DFT results

According to r²SCAN, the I1 stacking fault on (0001) in Sc in P63/mmc (remark: not checked against measurements) has a planar fault energy of 90.8 mJ/m² and an unrelaxed fault energy of 94.7 mJ/m². According to HSE06 on r²SCAN geometries, the (0001) extrinsic stacking fault in hexagonal beryllium oxide in P6₃mc, no. 186 (remark: not checked against measurements) has a planar fault energy of 133 mJ/m². At the PBEsol on r²SCAN geometries level, the extrinsic superlattice stacking fault on (111) in cubic Cu₃Au in Pm-3m, no. 221 (two neighbouring planes each slipped by 1/3[-1-12]) (remark: the same calculation in r2SCAN missed its lab check) shows a planar fault energy of 49.2 mJ/m². At the HSE06 on r²SCAN geometries level, the coherent twin interface on the (111) plane in cubic cadmium telluride in F-43m, no. 216 (rotation-type twin, free-carrier density 10×10²⁰ h⁺/cm³) (remark: not checked against measurements; the cell has little or no gap) shows a planar fault energy of 5.3 mJ/m². At the HSE06 on r²SCAN geometries level, the inversion domain boundary of the type IDB* on (10-10) in ZnO in P63mc (under 3% tensile strain along the plane's normal, counting the work against that constant stress) (remark: not checked against measurements) shows a planar fault energy of 115 mJ/m². At the r²SCAN level, the coherent twin interface on the (111) plane in cubic silicon in Fd-3m, no. 227 (remark: not checked against measurements) shows a planar fault energy of 18.8 mJ/m² and an unrelaxed fault energy of 21.0 mJ/m². According to r²SCAN, the coherent twin interface on the (111) plane in cubic aluminum in Fm-3m, no. 225 (3% compressive strain normal to the plane, including the work done against the constant normal stress) (remark: not checked against measurements) has a planar fault energy of 75.4 mJ/m². At the r²SCAN level, the I2 stacking fault on (0001) in a random wurtzite Zn0.917Cd0.083O alloy (no solute enrichment or depletion) (remark: this method missed its lab check) shows a specific fault energy of 70.5 mJ/m². At the r²SCAN level, the (110) SF in tetragonal tungsten disilicide in I4/mmm, no. 139 (fault vector 1/4[1-11], 2% in-plane biaxial compressive strain) (remark: this method missed its lab check) shows a planar fault energy of 578 mJ/m². At the LDA on r²SCAN geometries level, the coherent twin interface on the (112) plane in cubic molybdenum in Im-3m, no. 229 (ε∥ = −2% (biaxial, in-plane, tension positive)) (remark: not checked against measurements) shows a planar fault energy of 531 mJ/m². According to r²SCAN, the I2-type BSF on (0001) in hexagonal ruthenium in P6₃/mmc, no. 194 (remark: not checked against measurements) has a planar fault energy of 661 mJ/m² and an unrelaxed fault energy of 766 mJ/m². According to RPBE on r²SCAN geometries, the (111) nanotwin three interplanar spacings thick in cubic platinum in Fm-3m, no. 225 (for the two interfaces together) (remark: not checked against measurements) has a planar fault energy of 272 mJ/m². At the PBEsol on r²SCAN geometries level, the I2 stacking fault on (0001) in InN in P63mc (under 2% compressive biaxial strain in the plane) (remark: not checked against measurements) shows a planar fault energy of 53.0 mJ/m². According to HSE06 on r²SCAN geometries, the (0001) extrinsic stacking fault in hexagonal gallium nitride in P6₃mc, no. 186 (remark: not checked against measurements) has a planar fault energy of 107 mJ/m². At the HSE06 on r²SCAN geometries level, the (4,2) SF on the (0001) plane of hexagonal silicon carbide in P6₃mc, no. 186 (4H polytype, Zhdanov notation read towards the Si face) (remark: not checked against measurements) shows a planar fault energy of 3.7 mJ/m². At the PBEsol on r²SCAN geometries level, the intrinsic stacking fault (ISF) on (111) in cubic boron nitride in F-43m, no. 216 (p-type, carrier concentration 10×10²⁰ cm⁻³) (remark: not checked against measurements) shows a planar fault energy of 172 mJ/m². At the PBEsol on r²SCAN geometries level, the intrinsic stacking fault on (111) in a random diamond-cubic Ge0.75Sn0.25 alloy (no solute enrichment or depletion) (remark: the same calculation in r2SCAN missed its lab check) shows a specific fault energy of 61.4 mJ/m². According to LDA on r²SCAN geometries, the coherent twin boundary on (111) in GaSb in F-43m (a rotation twin, with 2×10²⁰ free holes per cm³) (remark: not checked against measurements) has a planar fault energy of 21.6 mJ/m². According to LDA on r²SCAN geometries, the I2-type BSF on (0001) in hexagonal osmium in P6₃/mmc, no. 194 (ε∥ = −2% (biaxial, in-plane, tension positive)) (remark: not checked against measurements) has a planar fault energy of 685 mJ/m². At the PBEsol on r²SCAN geometries level, the I2-type BSF on (0001) in hexagonal yttrium in P6₃/mmc, no. 194 (remark: not checked against measurements) shows a planar fault energy of 61.5 mJ/m². At the r²SCAN level, the intrinsic stacking fault (ISF) on (111) in cubic aluminum antimonide in F-43m, no. 216 shows a planar fault energy of 29.4 mJ/m² and an unrelaxed fault energy of 30.3 mJ/m². At the r²SCAN level, the antiphase boundary with (110) as its boundary plane in cubic gallium phosphide in F-43m, no. 216 (offset in-plane from the ideal structure, free-electron density ne = 10×10²⁰/cm³) (remark: not checked against measurements) shows a planar fault energy of 546 mJ/m². According to r²SCAN, the antiphase boundary with (110) as its boundary plane in cubic indium phosphide in F-43m, no. 216 (offset in-plane from the ideal structure, free-electron density ne = 2×10²⁰/cm³) (remark: not checked against measurements) has a planar fault energy of 466 mJ/m². According to LDA on r²SCAN geometries, the intrinsic stacking fault on (111) in GaAs in F-43m (under 3% compressive strain along the plane's normal, counting the work against that constant stress) (remark: not checked against measurements) has a planar fault energy of 70.3 mJ/m². At the PBEsol on r²SCAN geometries level, the inversion boundary (IDB* model) with (11-20) boundary plane in hexagonal indium arsenide in P6₃mc, no. 186 (remark: not checked against measurements) shows a planar fault energy of 169 mJ/m². At the PBEsol on r²SCAN geometries level, the antiphase boundary with (110) as its boundary plane in cubic aluminum arsenide in F-43m, no. 216 (offset in-plane from the ideal structure, free-electron density ne = 2×10²⁰/cm³) (remark: not checked against measurements) shows a planar fault energy of 847 mJ/m². At the PBEsol on r²SCAN geometries level, the coherent twin boundary through the cations on (111) in ScN in Fm-3m (remark: not checked against measurements) shows a planar fault energy of 875 mJ/m². At the HSE06 on r²SCAN geometries level, the intrinsic stacking fault on (111) in a random zinc-blende Ga0.25In0.75As alloy (without segregation) (remark: the same calculation in r2SCAN missed its lab check) shows a specific fault energy of 28.0 mJ/m². At the PBEsol on r²SCAN geometries level, the antiphase boundary on (112) in IrAl in Pm-3m (with a shift of 1/2[11-1], after sliding sideways from the ideal structure) (remark: the same calculation in r2SCAN missed its lab check) shows a planar fault energy of 1043 mJ/m². At the PBEsol on r²SCAN geometries level, the coherent twin interface on the (111) plane in tetragonal titanium aluminide in P4/mmm, no. 123 (3% compressive strain normal to the plane, including the work done against the constant normal stress) (remark: not checked against measurements) shows a planar fault energy of 54.6 mJ/m². At the r²SCAN with an RPA correction level, the coherent twin interface on the (111) plane in cubic aluminum phosphide in F-43m, no. 216 (rotational twin) (remark: not checked against measurements) shows a planar fault energy of 12.2 mJ/m². According to r²SCAN, the coherent twin interface on the (111) plane in cubic boron arsenide in F-43m, no. 216 (rotation-type twin, free-carrier density 2×10²⁰ e⁻/cm³) (remark: not checked against measurements) has a planar fault energy of 20.2 mJ/m².